First-principles data

| Crystal | Symmetry | Functional | Result |
|---|---|---|---|
| CoIr3 | #187 | r²SCAN | atomic volume 13.6 Å^3/atom |
| ScPd2Zn2 | #12 | r²SCAN | ρ × λ (worst axis) 17.9 ×10⁻¹⁶ Ω m² |
| NpCl2F | #8 | r²SCAN+rVV10 shifted to the HSE06 gap | n_∞ 1.81; optical permittivity ε_opt 3.29; real refractive index (589 nm) 1.84; birefringence Δn at long wavelengths 0.051; Δn at 589 nm 0.056; ν_d 33 |
| NaMnP | #129 | r²SCAN | electron DOS effective mass 3.0 m0; effective density of states at the conduction band edge at room temperature 1.3e+20 cm⁻³; ΔE to next CB (same spin) 0.00 eV; effective mass of holes 0.82 m0; density of states effective mass of holes 2.9 m0; effective density of states at the valence band edge at room temperature 1.2e+20 cm⁻³ |
| CsK2VSe4 | #121 | r²SCAN+rVV10 | n(Se 4p) per atom summed over filled states 4.8; Se 4p-band center vs. VBM (occupied states) -1.35 eV |
| K3Na3NiF8 | #166 | r²SCAN+U | average Bader volume of K 18.3 Å3; average Bader volume of Na 8.4 Å3; average Bader volume of Ni 9.0 Å3; average Bader volume of F 16.3 Å3 |
| AgAuAl | #63 | r²SCAN | real relative permittivity (n² − k²) at 633 nm -12; imaginary relative permittivity (2nk) at 633 nm 20 |
| MgIBr | #11 | r²SCAN+rVV10 | CBM effective mass 0.31 m0 |
| K7O2I2Br | #139 | r²SCAN+rVV10 | avg. Bader charge (K) 0.79 e; avg. Bader charge (O) -1.52 e; avg. Bader charge (I) -0.83 e; avg. Bader charge (Br) -0.85 e |
| Y2ScIn9 | #123 | r²SCAN | n(In 5p) per atom summed over filled states 2.0; occupied In 5p band center relative to the Fermi level -3.26 eV |
| HfZrZn2Al | Amm2 | r²SCAN | Hf 5d contribution to N(E_F) in states per eV per Hf atom 0.74; Zr 4d contribution to N(E_F) in states per eV per Zr atom 0.81; Zn 3d contribution to N(E_F) in states per eV per Zn atom 0.017; Al 3p contribution to N(E_F) in states per eV per Al atom 0.17 |
| BaSrPtGe | R3m | r²SCAN+rVV10 | density of states at the Fermi level with spin-orbit coupling 0.46 per eV per atom |
| Zn3Co2Fe12O24 | #44 | HSE | calculated electronic band gap 2.01 eV |
| Hf4RhPd | Cmmm | r²SCAN | atomic volume 18.9 Å^3/atom |
| MgFe2I8 | C2/m | r²SCAN+U+rVV10 shifted to the HSE06 gap | calculated excess of the optical onset over the energy gap 0.02 eV; energy at which direct absorption first reaches 10 per micrometre 2.26 eV; direct optical absorption coefficient α at λ = 589 nm 0.00 per μm; photovoltaic efficiency limit of a 0.5 μm film from direct optical transitions 19.5 % |
| Sr2RuAgN | #123 | r²SCAN | bare conduction-electron plasma energy E_p 4.40 eV; minimum Drude plasma frequency over polarization directions 2.34 eV; position of the lowest plasmon resonance 8.31 eV; −Re(ε)/Im(ε) at a wavelength of 633 nm 0.29; solar absorptance α_s (opaque) 42 %; daylight transmission at 10 nm thickness 40 % |
| SrCa2ZnN | P4/mmm | r²SCAN+rVV10 | reflectivity (450 nm) 36 %; reflectivity (550 nm) 25 %; reflectivity (633 nm) 23 %; reflectivity (650 nm) 24 % |
| KCo3Fe(PO4)3 | #58 | HSE | calculated smallest valence-to-conduction band separation at the same k-point 3.19 eV |
| SrGeS3 | #12 | r²SCAN+rVV10 | dE_g/dP -34.8 meV/GPa; calculated volume deformation potential of the band gap a_V 1.37 eV; calculated direct band gap deformation potential ∂E_g,dir/∂ln V 2.54 eV; bulk modulus B 39.3 GPa |
| La2Cu2Sn | #65 | r²SCAN | zz component of the La electric-field-gradient tensor in its principal axis system 5.03 ×10²¹ V/m²; (V_xx − V_yy)/V_zz at the La site 0.41; magnitude of the La quadrupole coupling constant 25.1 MHz; frequency of the uppermost La NQR line 5.28 MHz; zz component of the Cu electric-field-gradient tensor in its principal axis system 6.36 ×10²¹ V/m²; (V_xx − V_yy)/V_zz at the Cu site 0.45 |
| Y7Cu2Te2 | Imm2 | r²SCAN | magnitude of the spin contribution to the yttrium magnetic moment in the presence of SOC 0.11 μB |
| Ag2InBS4 | I-4 | r²SCAN | magnitude of the B quadrupole coupling constant 0.016 MHz; frequency of the uppermost B NQR line 0.008 MHz; zz component of the S electric-field-gradient tensor in its principal axis system 9.79 ×10²¹ V/m²; (V_xx − V_yy)/V_zz at the S site 0.88; magnitude of the S quadrupole coupling constant 16.4 MHz; frequency of the uppermost S NQR line 9.22 MHz |
| Sr3Ga3NbSi2O14 | P321 | r²SCAN | C11 157 GPa; C12 66.8 GPa; C13 74.5 GPa; C33 199 GPa; C44 54.1 GPa; C14 -3.4 GPa |
| Hf4IrCu | #65 | r²SCAN | density of states at the Fermi level with spin-orbit coupling 0.44 per eV per atom; spin-orbit-corrected cohesive energy E_coh 6.19 eV/atom |